Simulation summary

cubic Tl3BiF6 (Fm-3m), at 2 GPa
functional: GGA-PBE
a-axis lattice constant: 9.623 angstrom
density ρ: 6.979 g cm⁻³
average nearest-neighbor distance ⟨dNN⟩: 2.512 angstrom
minimum first-shell coordination distance d_min of Bi: 2.249 angstrom
first-shell Bi bond distance (max.): 2.249 angstrom
relative change in volume ΔV/V0: -5.787 %

orthorhombic Ga2AlAs3 (Imm2), +2% biaxial strain in the (001) plane
functional: DFT-LDA
E_strain: 6.349 meV/atom
mean in-plane stress σ∥ (positive = tensile): 2.229 GPa

TiW (P3m1)
functional: GGA-PBE
remark: doubtful: it includes the strain energy of another functional's geometry
formation energy: 0.28 eV/atom

trigonal TiGeSi2O8 (P3m1)
functional: GGA-PBEsol
remark: doubtful
hole conductivity effective mass (directional harmonic mean): 1.912 m_e